| formula | symmetry | system | method | computed E<sub>gap</sub> [eV] |
|---|---|---|---|---|
| KHClI | Pm | under an applied pressure of 2 GPa | DD-r2SCANH | 6.0 |
| In4GaP3Sb2 | R3m | - | revTPSS | 0.0 |